Compound; Space group; Case; Method; Remark; Result
gas-phase reaction AlMe → Al + Me; -; -; r2SCAN-D4//PBE0-D3(BJ); not checked against measurements; bond strength as the dissociation enthalpy at T = 298 K 278.1 kJ mol⁻¹
Mn at the (10-12)[1-210] symmetric tilt boundary in hexagonal close-packed Ru; -; substituting for Ru, 5.84 solute atoms per nm²; PBEsol + Landauer transport; "the same calculation in r2SCAN missed its lab check on pure metals' clean boundaries; the functionals differ widely on the added resistance; what a magnetic solute adds depends strongly on the functional; the functionals differ on the solute's moment; may not be converged; its magnetic state is unsure"; "spin-up areal resistance 1.01 fΩ m²; spin-down channel area-specific resistance 1.01 fΩ m²"
T-phase (P42/nmc) ZrO2 (110) film with 7 layers of metal ions and vacuum on both sides; -; indexed on a 3.6 × 3.6 × 5.2 Å cell, bare; HSE06 on r2SCAN+rVV10 geometries; "not checked against measurements; it may have no barrier to the lower form; only metastable; the k-mesh can miss a band edge"; "ionisation energy I (mean of top and bottom faces) 8.16 eV; electron affinity E_vac − EC (avg. of both sides) 3.42 eV; calculated band gap Eg (counting any surface states) 4.7 eV"
c-Si; -; aluminum–platinum complex (AlSi–PtSi), charge 0, spin 1/2, about C1 symmetry, nucleus: Al with 3 Si at 2.43 to 2.45 Å and 1 Pt at 2.44 Å, part of the defect, 3.86 Å from the atom with the most spin; r2SCAN on HSE06 geometries; -; "²⁷Al CQ 8.65 MHz; ∫(ρ↑ − ρ↓) dV over the atom's Voronoi cell 0.019 electrons"
PtCl2(CO) + NH3 → PtH(NH2)Cl2(CO) (gas phase, oxidative addition); -; -; transition-state theory with Eckart tunneling on PW6B95-D3(BJ)//ωB97X-D3(BJ); "the same calculation in ωB97M-V missed its lab check on rates; may be far slower at low pressure; the pair may be trapped as a complex"; "log10(k∞/cm³ molecule⁻¹ s⁻¹) at 100 °C -21.4; log10(k∞/cm³ molecule⁻¹ s⁻¹) at 200 °C -19.8; log10(k∞/cm³ molecule⁻¹ s⁻¹) at 300 °C -18.6; log10(k∞/cm³ molecule⁻¹ s⁻¹) at 400 °C -17.8"
ordered Hf0.5Zr0.5O2; Pc, #7; copper dopant on a hafnium site (CuHf), polar orthorhombic phase, Hf and Zr in alternate (001) planes, charge +1, spin 2, about C1 symmetry, nucleus: O with 2 Zr at 2.11 to 2.23 Å, 1 Hf at 2.21 Å and 1 Cu at 2.22 Å, 2.22 Å from the atom with the most spin; r2SCAN on HSE06 geometries; "this charge is never the stable one; a lower, rearranged state exists; in a test radical the isotropic part was over 25% off the all-electron value"; "isotropic hyperfine parameter a for ¹⁷O -7.64 MHz; electron–nuclear dipolar coupling constant T for ¹⁷O (A∥ = A_iso + 2T) -4.12 MHz"
amorphous InGaZnO4 generated with a cooling rate of 270 K/ps; -; "Ga atom (with a share of the trapped electrons; neighbours O at 1.87, 1.93 and 2.06 Å; nearest metal In at 2.85 Å; 1.55 Å from the defect) at an O vacancy (charge 0; the missing O was bonded to 2 In, 1 Ga and 1 Zn; nearest metals Ga at 1.5 Å, Zn at 2.2 Å, In at 2.3 Å, In at 2.8 Å and Ga at 3.3 Å)"; r²SCAN; "such values missed their lab check; a learned potential made the glass"; "C_Q(⁷¹Ga) 23.3 MHz; electric field gradient asymmetry parameter 0.09"
the gas-phase reaction Mo(SiH3)F5 → MoF5 + SiH3; -; -; ωB97M(2)//PBE0-D3(BJ); not checked against measurements; bond strength as the dissociation enthalpy at T = 298 K 102.8 kJ mol⁻¹
perovskite-phase CaTiO3 with 2 nitrogen substituted for oxygen and 1 oxygen vacancy for every 8 formula units; -; lowest arrangement found, stress-free, space group P1, pseudocubic axes a ≤ b ≤ c; GGA-PBEsol; not checked against measurements; "unit-cell edge length a 3.811 Å; lattice parameter b 3.812 Å; unit-cell edge length c 3.826 Å; Vf.u. 55.57 Å3; average bond angle at the anions bridging octahedra 154.2 °; largest departure of a unit-cell angle from 90° 0.7 °"
splitting of CCCCC* into CCC* + C2* on the mixed nickel/silicon-terminated NiSi(111) surface; -; -; optB88-vdW//rev-vdW-DF2; "the same calculation in rev-vdW-DF2 missed its lab check; the surface itself rearranges"; barrier height from the adsorbed reactant to the transition state 1.32 eV
atomic Ir bound to the iodine-modified Ir(111) surface (5.8 I adatoms per nm²); -; 1.03 nm² cell; r2SCAN+rVV10//rev-vdW-DF2; the same calculation in rev-vdW-DF2 missed its lab check on clean surfaces; "formation energy referenced to solid Ir 0.97 eV; weakening of adsorption relative to the clean surface (positive if weaker) -0.97 eV"
amorphous oxide with a metal composition of In:Ga:Zn = 1:3:2; -; "O atom (bonded to 2 Ga and 1 Zn; 2.74 Å from the defect) at an O vacancy (charge 0; the missing O was bonded to 3 In and 1 Ga; nearest metals Ga at 1.7 Å, In at 2.2 Å, In at 2.5 Å, In at 2.6 Å and Zn at 3.1 Å)"; r²SCAN; "such values missed their lab check; a learned potential made the glass"; "¹⁷O quadrupole coupling C_Q (eQV_zz/h) 3.99 MHz; electric field gradient asymmetry parameter 0.53"
•Ga≡As3 defect near the HfO2/GaAs(110) interface; -; 1.0 Å into the GaAs from interface 2, the lower (110) face of GaAs against HfO2, total charge +1, reaction: Ga-H + H on an anion → bare Ga + H2; HISS + transition-state theory with a kT/h prefactor; "one path at one site in one model; not checked against measurements"; "log10 of the ZPE-corrected reverse rate constant in s⁻¹ at 125 °C 5.9; log10 of the ZPE-corrected reverse rate constant in s⁻¹ at 400 °C 9.0"
cluster of 5 Al atoms on α-cristobalite SiO2(101) with 4.9 surface F per nm²; -; unreacted with the surface; r2SCAN+rVV10; "this method missed its lab check; rests on an intact structure that is metastable against reacting with the surface; the flat form isn't level"; energy of the heaped or upright form less the flat-lying form 0.07 eV
the fourth transition state in the aqueous cleavage of the Si-O bond of Si(NHSiH3)(OSiH3)(OH)-OSiH3 (a cluster model of silicon oxynitride) by acid hydrolysis with H3O⁺; -; "3 further explicit waters, etchant at 1 mol/L, associative path; at this point: Si-O breaks"; ωB97M-V/SMD//B3LYP-D4; -; "WBI(Si–O_leaving) 0.16; central Si atomic charge (IAO) 1.88 e; leaving-oxygen IAO charge -0.86 e"
a single Ru adatom on one layer of pseudomorphic Nb on W(110); -; -; transition-state theory on PBEsol with r2SCAN+rVV10's prefactor; "not checked against measurements; the added element's arrangement is assumed"; "hop frequency per pathway in the easiest direction at 25 °C 33 s⁻¹; hop frequency per pathway in the easiest direction at 100 °C 4800 s⁻¹; hop frequency per pathway in the easiest direction at 250 °C 1.4e+06 s⁻¹; hop frequency per pathway in the easiest direction at 400 °C 3.2e+07 s⁻¹"
hydroxylated β-Ga2O3(010) slab carrying 5.8 bridging and 5.8 terminal OH groups per square nanometer; -; "band of the O-H stretch of hydrogen-bonded OH bonded to two Ga (the 4th highest in wavenumber of 4 such; 2 modes per cell), 1.4 nm² cell"; r2SCAN+rVV10; -; "d_avg of the bonds involved in the stretching mode 1.008 Å; hydrogen-bonding distance r(H···O) 1.65 Å"
gas-phase reaction TaCl5 + H2S → TaCl4(SH) + HCl; -; -; r2SCAN-D4//PBE0-D3(BJ); not checked against measurements; ΔH_298K for the reaction 26.0 kJ mol⁻¹
Rh; Fm-3m; free-standing 0.66 nm thick (111) film, 3 atomic layers; PBEsol on rescaled r2SCAN geometries; this method missed its lab check on elements' work functions; workfunction ϕ 5.19 eV
unsupported (110) thin film of I41/amd anatase TiO2 with a thickness of 10 metal-atom layers; -; bare; r2SCAN+rVV10; not checked against measurements; "abs. IP polar displacement, cations vs. anions, film center 0.023 Å; absolute value of the out-of-plane polar displacement u_OOP (cations relative to anions, slab centre) 0.000 Å"
the gas-phase dissociative electron attachment e⁻ + BCl3(NHMe2) → BCl3⁻ + HNMe2; -; -; PBE0-D3(BJ)//ωB97X-D3(BJ); not checked against measurements; thermochemical reaction threshold ΔE(0 K) 0.78 eV
gas-phase reaction MoCpEt(CO)3 + NH3 → MoEt(NH2)(CO)3 + CpH; -; -; ωB97M-V//PBE0-D3(BJ); "not checked against measurements; the saddle lies below the separated products; the barrier from the reactants' complex may be much higher"; "one-step activation enthalpy at 298 K relative to the separated reactants 193.6 kJ mol⁻¹; ΔG‡ (298 K, 1 bar), one step, relative to separated reactants 238 kJ mol⁻¹; ΔG‡ (500 K, 1 bar), one step, relative to separated reactants 269 kJ mol⁻¹; ΔG‡ (700 K, 1 bar), one step, relative to separated reactants 299 kJ mol⁻¹"
amorphous oxide with a metal composition of In:Ga:Zn = 10:1:1; -; O atom (bonded to 3 In at 2.07 to 2.08 Å), defect-free, quenched sample 2; r2SCAN with semicore states; "such values missed their lab check; a learned potential made the glass"; ¹⁷O quadrupole coupling C_Q (eQV_zz/h) 5.68 MHz
isolated neutral H–Ga diatomic system; -; lowest electronic state found, relative to the separate atoms; scalar-relativistic ωB97M-V; not checked against measurements; "pair potential V(r) at r = 0.6 Å 39.95 eV; pair potential V(r) at r = 0.7 Å 23.82 eV; pair potential V(r) at r = 0.8 Å 13.86 eV; pair potential V(r) at r = 0.9 Å 7.504 eV; pair potential V(r) at r = 1 Å 3.418 eV; pair potential V(r) at r = 1.1 Å 0.800 eV"